Computed values

beta-Y2Si2O7 [C2/m], Mo substituting for Y, 1 in 6 by DFT (r2SCAN) -> substitution energy 6.4 eV
cubic PdRb2F6 [Fm-3m, #225], (1 1 1) face, 19.8 Å thick layer by DFT (PBEsol) -> valence band maximum below the vacuum level 6.9 eV
cubic AlIn4CuO8 [F-43m, #216], neutral oxygen vacancy (VO) (next to 1 Cu and 3 In), 28-site supercell, all Δμ = 0 relative to the elemental phases by DFT (r2SCAN) -> E_form 3.7 eV
orthorhombic HgPb2F6 [Immm, #71], (0 0 1) face, 12.2 Å thick layer by DFT (PBEsol) -> computed direct gap Eg,dir 2.946 eV
CaPtPdIn [F-43m] by DFT (PBEsol) (remark: without LO-TO splitting) -> top zone-centre optical mode 233 cm⁻¹
2H-SiC [P63mc], Pb substituting for Si, 4.17% Pb by hybrid DFT (HSE06) -> computed widest band gap in the vicinity of the Fermi level 3.187 eV, computed energy separation between the highest filled and lowest empty states 3.187 eV; vs measured: undoped SiC (2H, P63mc): band gap 3.2 eV
orthorhombic ordered In0.5Al0.5As0.5Sb0.5 [Pmmn, #59], (1 0 0) face, 22.5 Å thick layer by DFT (r2SCAN) -> WF 4.2 eV
tetragonal Zn2Pd9Pt [P4/mmm, #123], nickel at the palladium position (NiPd) (site 1 of 4), 1 out of 36 by MACE-MPA-0 (machine-learned potential) -> substitution energy 0.2 eV
orthorhombic GaAgS2, (0 1 0) face, 7.9 Å thick layer by HISS -> electron affinity 3.7 eV
trigonal PtHf4Se6Te4 [P3m1, #156], neutral hafnium vacancy (VHf) (site 4 of 4), 45-site supercell, all Δμ = 0 relative to the elemental phases by HSE06+D3(BJ) (remark: doubtful: it includes the strain energy of another functional's geometry) -> E_form 5.4 eV
MgLa2GeO6 [R-3], Ir substituting for Mg, 1 in 4 by r2SCAN+D3(BJ)-ATM -> substitution energy 8.2 eV
monoclinic Cd4Rh7PdBa4 [Cm, #8] by DFT (PBEsol) -> cell volume per atom 25 Å³/atom
α-Zr2N2S, (11-20) face, 5.4 Å thick layer by hybrid DFT (HSE06) -> electron affinity 2.8 eV
SnGe2 [I-4m2], Sb substituting for Ge (next to 4 Sn), 1 in 20 by optPBE-vdW (remark: doubtful: it includes the strain energy of another functional's geometry) -> substitution energy 0.3 eV
Cs2RbMnO4 [Imm2], (100) surface, 15.7 Å film by DFT (PBEsol) -> computed energy band gap 0.8 eV
Zr7TiN8 [P4/mmm], Hf substituting for Zr (site 2 of 3), 1 in 14 by r2SCAN+rVV10 -> mean density of states in a window of roughly ±0.4 eV centred on EF 0.331 states/eV per atom
rhombohedral Nb3TiCN3 [R3m, #160] by optB88-vdW -> mean density of states in a window of roughly ±0.2 eV centred on EF 0.393 states/eV per atom
CrTe2I [C2/m], sheet, 1 layer by r2SCAN+D3(BJ) -> electron affinity 4.4 eV
Sn2HfS3Se3, neutral tin-on-selenium antisite (SnSe) (next to 2 Hf and 1 Sn) in a sheet, supercell of 27 atoms by rVV10 (remark: doubtful) -> electron affinity 5.4 eV
monoclinic Al18Ni3TiTa2 [C2, #5] by TM -> computed energy band gap 0.0 eV
tetragonal NbSr6O8 [I4/mmm, #139], chlorine at the oxygen position (ClO) (6-fold site), 1 out of 16 by optB88-vdW (remark: doubtful: it includes the strain energy of another functional's geometry) -> substitution energy 4.5 eV
trigonal ZnCoSc [P31m, #157], platinum at the cobalt position (PtCo) (next to 6 Sc and 3 Zn), 1 out of 9 by DFT (PBEsol) -> substitution energy -1.8 eV
stannite HgCu2GeS4 [I-42m, #121], silicon at the copper position (SiCu), 1 out of 8 by DFT (PBEsol) -> unit-cell edge length a 5.431 angstrom, c-axis length 10.77 angstrom, mean distance between the dopant and its 4 nearest neighbours 2.409 angstrom, change in average atomic volume 1.817 %
cubic BiAgCaSr [F-43m, #216], neutral bismuth-on-calcium antisite (BiCa), 32-site supercell, all Δμ = 0 relative to the elemental phases by PET-OMat-S (machine-learned potential) -> E_form 1.8 eV
HfTiS2Se2 [C2/m], N substituting for S, 1 in 12 by r2SCAN+D3(BJ) -> substitution energy 1.2 eV
orthorhombic WSe3 [Cmcm, #63] by rVV10 -> formation energy per atom 0.1 eV per atom
tetragonal SnTiSc2N [P4/mmm, #123] by r2SCAN+rVV10 -> formation energy per atom -1.2 eV per atom
hexagonal IrTiGe [P-6m2, #187] by DFT (r2SCAN) -> unit-cell edge length a 4.256 angstrom, c-axis length 2.863 angstrom, density ρ 11.57 g/cm^3, mean nearest-neighbour distance 2.586 angstrom, avg. distance from Ge to its 3 NNs 2.457 angstrom
Y3Ni2AuIn3 [P31m] by DFT (r2SCAN) -> unit-cell edge length a 7.519 angstrom, c-axis length 3.883 angstrom
tetragonal La4CaTe5 [I4/mmm, #139], (0 0 1) face, 16.0 Å thick layer by hybrid DFT (HSE06) (remark: doubtful: it includes the strain energy of another functional's geometry) -> E_surf 0.4 J/m^2
orthorhombic ReMoS3Se [Pmm2, #25] by HISS -> mean density of states in a window of roughly ±0.4 eV centred on EF 0.363 states/eV per atom
monoclinic ordered MoS1.5Te0.5 [P2/m, #10] by HSE06+D3 -> mean interlayer spacing ⟨d⟩ 6.524 angstrom